First-principles data

We ran PBEsol ΔSCF on r2SCAN geometries on a N atom occupying an O lattice site in ordered Hf0.5Zr0.5O2 (space group Pc) (polar orthorhombic phase, Hf and Zr in alternate (001) planes, charge +3, on the O site with 2 Zr at 2.04 to 2.16 Å and 1 Hf at 2.13 Å, atom: Hf with 6 O at 2.05 to 2.13 Å and 1 N at 2.19 Å, 2.2 Å from the defect) (remark: such values missed their lab check, which had only other elements; the frozen core may make Hf's shifts 10 to 20% too large) and found that its Hf 4f core-level binding energy shift from the defect-free crystal is 0.21 eV.
We ran PBEsol + Boltzmann transport with a constant relaxation time on SrZnSb2 (space group Pnma) (r2SCAN structure, axes b < c < a) (remark: the same calculation in r2SCAN missed its lab check on Hall coefficients for a constant mean free path; without dispersion, so weakly bound layers or chains may lie too far apart; its Fermi surface is small, so slight doping could change this greatly) and found that its ordinary Hall coefficient R0 at 295 K in a weak field parallel to a (negative for electron-like carriers) is -246 ×10⁻¹⁰ m³/C, its ordinary RH (B ∥ b, B → 0, 295 K) is 326 ×10⁻¹⁰ m³/C, its RH (ordinary, B → 0, B ∥ c, T = 295 K, negative if electron-like) is 63.3 ×10⁻¹⁰ m³/C and its direction-averaged ordinary low-field Hall coefficient RH at 295 K (negative for electrons) is 47.8 ×10⁻¹⁰ m³/C.
We ran HSE06 (partly with r2SCAN force constants) + T-matrix and Boltzmann transport on a vanadium atom occupying a Zn lattice site in ZnInGaO4 (space group R3m) (ordered model, charge +3, no free-carrier scattering, averaged over directions) (remark: the same calculation in r2SCAN missed its lab check on dopants that give free carriers; the defect's scattering is probably a little low; the real, disordered material conducts heat much less well) and found that its defect concentration giving ΔκL/κL,0 = −10% at room temperature is 1.5e+19 cm^-3 and its defect concentration giving ΔκL/κL,0 = −50% at room temperature is 3.3e+20 cm^-3.
When In replacing Pt at the coherent twin interface with (111) twin plane in Pt (space group Fm-3m) is calculated with RPBE on r2SCAN geometries (remark: not checked against measurements), the segregation energy at the site closest to the fault plane (negative = bound) is -0.045 eV and the E_seg at the most stable site near the fault, negative for binding is -0.066 eV.
When the reaction O-H* + GaCl3 → O-GaCl2* + HCl on non-crystalline Al2O3 with 7.2 surface OH groups per square nanometer (1.11 nm² cell) is calculated with r2SCAN+rVV10 (remark: one patch of a glass that a learned potential made; other bonds change too; the saddle covers only part of the step; the slab has a lower form), the partial charge of the reacting O atom at the transition state from Bader analysis is -1.48 e, the partial charge of the reacting H atom at the transition state from Bader analysis is 0.61 e, the partial charge of the reacting Ga atom at the transition state from Bader analysis is 1.77 e and the partial charge of the reacting Cl atom at the transition state from Bader analysis is -0.73 e.
When H2O(ad) + Cl(ad) → HCl(ad) + OH(ad) on TiSi2(021) (C49 phase, Si termination, a < c < b) is calculated with optB88-vdW//rev-vdW-DF2 (remark: not checked against measurements), the reaction energy for separately adsorbed reactants and products is 0.26 eV.
We ran r2SCAN ΔSCF on r2SCAN+rVV10 geometries on an N atom (bonded to 2 H and C, and to Si of the surface) of intact adsorbed aniline on adsorbate-free CoSi2(111) cut to expose an intact Si-Co-Si sandwich layer (coverage 0.91 per nm²) (remark: its lab check passed, but had no case like this) and found that its N 1s BE (vs. EF, one-point calibration to experiment) is 400.97 eV.
When MoO2Cl2 adsorbed on a full inhibitor layer of butylphosphonic acid (bound by BuPO3H2 + OH* → PC4H10O3* + H2O; 3.4 per nm²), less one molecule per cell, on non-crystalline SiO2 with 4.1 surface OH groups per square nanometer (1.45 nm² cell) is calculated with transition-state theory on optB88-vdW//r2SCAN+rVV10 (remark: not checked against measurements; one patch of a glass that a learned potential made; the slab has a lower form; with estimated vibrations), the Arrhenius parameter Ea of molecular desorption at 400 °C is 1.18 eV, the log10 k_des (k_des in s⁻¹) for desorption of the intact molecule at 250 °C is 5.9, the log10 k_des (k_des in s⁻¹) for desorption of the intact molecule at 400 °C is 8.4 and the log10 k_des (k_des in s⁻¹) for desorption of the intact molecule at 550 °C is 10.0.